Computed values

## L12 TiCo3 [Pm-3m], Pd substituting for Co, 1 in 24
r2SCAN results
remark: doubtful
DOS near E$_{F}$ (about ±0.4 eV): 0.706 states/eV per atom
spin polarisation in the vicinity of the Fermi level: -88.96 %
net spin magnetisation per cell: 21.13 Bohr magnetons
highest spin magnetic moment among all atomic sites: 1.430 Bohr magnetons

## Hf10 Pd5 Pt1 [Cm, monoclinic], dopants far apart
PBEsol results
DOS near E$_{F}$ (about ±0.4 eV): 0.763 states/eV per atom
energy change ΔE on forming the pair from isolated defects: 0.010 eV

## La2CrGa6 [Fm-3m], neutral La vacancy, 36-atom cell
N12 results
remark: not the ground state
DOS near E$_{F}$ (about ±0.4 eV): 0.573 states/eV per atom

## Pt3 Se8 V1 [P2/m, monoclinic], neutral Se on the Pt site (Se$_{Pt}$) (site 2 of 3), calculated in a cell of 24 atoms
PBEsol results
DOS near E$_{F}$ (about ±0.4 eV): 0.401 states/eV per atom
spin polarisation in the vicinity of the Fermi level: 36.16 %
net spin magnetisation per cell: 2.89 Bohr magnetons
highest spin magnetic moment among all atomic sites: 1.912 Bohr magnetons

## Mg1 Ni1 Sc1 [P31m, trigonal], Cu-on-Ni substitution (Cu$_{Ni}$) (9-fold site), 1 of 9 replaced
HSE06 results
DOS near E$_{F}$ (about ±0.4 eV): 0.640 states/eV per atom

## Mg1 Pd3 Y2 [P4/mmm, tetragonal]
r2SCAN results
DOS near E$_{F}$ (about ±0.4 eV): 0.448 states/eV per atom
modulus of rigidity (Hill average): 35.87 GPa
Hill-averaged Young's modulus: 95.74 GPa
elastic stiffness c11: 137.7 GPa
elastic stiffness c12: 70.51 GPa
elastic stiffness c13: 74.53 GPa

## C1 Nb2 Si1 [P6$_{3}$/mmc, hexagonal], vanadium-on-Nb substitution, 1 of 16 replaced
r2SCAN results
DOS near E$_{F}$ (about ±0.4 eV): 0.375 states/eV per atom

## rock-salt ZrN [Fm-3m], C substituting for N, 1 in 16
LDA results
DOS near E$_{F}$ (about ±0.4 eV): 0.315 states/eV per atom

## Al8 Hf1 Sc3 [Cm, monoclinic], neutral Hf on the Al site (Hf$_{Al}$) (site 2 of 4), calculated in a cell of 36 atoms
vdW-DF-cx results
DOS near E$_{F}$ (about ±0.4 eV): 0.587 states/eV per atom

## Ba2 Ir1 Rh3 Sn4 [P$\bar{4}$m2, tetragonal], Sb-on-Sn substitution (Sb$_{Sn}$) (site 2 of 3), 1 of 16 replaced
PBEsol results
DOS near E$_{F}$ (about ±0.4 eV): 0.613 states/eV per atom

## gold difluoride (AuF$_{2}$) [Cmce, orthorhombic]
vdW-DF3-opt2 results
DOS near E$_{F}$ (about ±0.4 eV): 0.437 states/eV per atom

## Ga1 Ir1 O4 [I4$_{1}$md, tetragonal], C-on-O substitution (C$_{O}$) (next to 2 Ga and 1 Ir), 12.5% C doping
PBEsol results
DOS near E$_{F}$ (about ±0.4 eV): 0.370 states/eV per atom

## Zr3Nb4N7 [Cm], neutral Zr vacancy (site 1 of 3), 42-atom cell
vdW-DF-cx results
DOS near E$_{F}$ (about ±0.4 eV): 0.258 states/eV per atom

## La2BiO2 [I4/mmm], N substituting for O, 1 in 10
r2SCAN+D3(BJ) results
DOS near E$_{F}$ (about ±0.4 eV): 0.167 states/eV per atom

## Cs2NaTiF6 [Fm-3m]
rMS-RPBEl results
DOS near E$_{F}$ (about ±0.4 eV): 0.420 states/eV per atom
spin polarisation in the vicinity of the Fermi level: 100 %
highest spin magnetic moment among all atomic sites: 0.925 Bohr magnetons

## MoIr5Al4 [P4/mmm]
OFR2 results
remark: doubtful
DOS near E$_{F}$ (about ±0.4 eV): 0.293 states/eV per atom

## pentaniobium trisilicide (Nb$_{5}$Si$_{3}$) [Fmmm, orthorhombic], vanadium-on-Nb substitution (4-fold site), 1 of 20 replaced
v2-sregTM results
DOS near E$_{F}$ (about ±0.4 eV): 0.437 states/eV per atom

## LaAg2Al2 [I4/mmm], In substituting for Ag, 10% In
r2SCAN-L results
DOS near E$_{F}$ (about ±0.4 eV): 0.555 states/eV per atom

## Hf3Zr3VBi2 [P31m]
BLYP results
remark: doubtful: the average over energy may be far from the value at the Fermi level itself, and can even change the other way
DOS near E$_{F}$ (about ±0.4 eV): 0.855 states/eV per atom

## γ-Ti3O5 [C2/c], P substituting for O (site 1 of 3), 1 in 20
HSE06 results
DOS near E$_{F}$ (about ±0.4 eV): 0.152 states/eV per atom

## Ir1 Ni1 Se4 [C2/m, monoclinic], neutral missing Se atom (v$_{Se}$) (next to 2 Ir and 1 Ni), calculated in a cell of 36 atoms
rVV10 results
DOS near E$_{F}$ (about ±0.4 eV): 0.516 states/eV per atom

## Pd6 Ta1 V1 [P4/mmm, tetragonal], Nb-on-Ta substitution (Nb$_{Ta}$), 1 of 4 replaced
r2SCAN results
DOS near E$_{F}$ (about ±0.4 eV): 0.409 states/eV per atom
net spin magnetisation per cell: 9.144 Bohr magnetons
highest spin magnetic moment among all atomic sites: 2.255 Bohr magnetons

## Al2 Ir1 Mo12 Ni1 [Pmm2, orthorhombic], neutral N interstitial (N$_{i}$), calculated in a cell of 32 atoms
HSE06 results
DOS near E$_{F}$ (about ±0.4 eV): 0.543 states/eV per atom

## Ge2 Ir3 Sc3 Si1 [P31m, trigonal]
TPSS results
DOS near E$_{F}$ (about ±0.4 eV): 0.336 states/eV per atom

## C3 Si8 Sn3 [Cm, monoclinic], neutral missing Si atom (v$_{Si}$) (site 3 of 8), calculated in a cell of 42 atoms
HSE06 results
DOS near E$_{F}$ (about ±0.4 eV): 0.184 states/eV per atom

## Nb4 Pd5 [I4/mmm, tetragonal], neutral missing Pd atom (v$_{Pd}$) (next to 6 Nb and 6 Pd), calculated in a cell of 27 atoms
r2SCAN results
DOS near E$_{F}$ (about ±0.4 eV): 0.781 states/eV per atom

## Fe1 Ta1 Ti2 [P4/mmm, tetragonal], neutral C interstitial (C$_{i}$), calculated in a cell of 32 atoms
HSE06 results
DOS near E$_{F}$ (about ±0.4 eV): 0.467 states/eV per atom

## Bi1 Pd14 Pt1 [Amm2, orthorhombic], neutral missing Pd atom (v$_{Pd}$) (site 6 of 7), calculated in a cell of 32 atoms
r2SCAN results
DOS near E$_{F}$ (about ±0.4 eV): 1.440 states/eV per atom

## Al1 C2 V3 [P6$_{3}$/mmc, hexagonal], N-on-C substitution (N$_{C}$), 1 of 16 replaced
LDA results
DOS near E$_{F}$ (about ±0.4 eV): 0.532 states/eV per atom

## Ni9 Sc2 V1 [P4/mmm, tetragonal], Cr-on-vanadium substitution (Cr$_{V}$), 1 of 4 replaced
HSE06 results
DOS near E$_{F}$ (about ±0.4 eV): 0.308 states/eV per atom

## Ba2 Cu1 Pt1 Sb2 [P$\bar{6}$m2, hexagonal], Ge-on-Sb substitution (Ge$_{Sb}$) (next to 3 Pt), 1 of 8 replaced
MS-PBEl results
DOS near E$_{F}$ (about ±0.4 eV): 0.365 states/eV per atom

## Ta6 Ti1 W5 [Immm, orthorhombic]
PBEsol results
DOS near E$_{F}$ (about ±0.4 eV): 0.885 states/eV per atom
modulus of rigidity (Hill average): 84.36 GPa
Hill-averaged Young's modulus: 226.8 GPa
Hill-averaged Poisson ratio: 0.344
polycrystalline longitudinal elastic wave velocity v$_{l}$: 4.550 km s⁻¹
transverse sound velocity v$_{t}$ of the polycrystalline aggregate: 2.220 km s⁻¹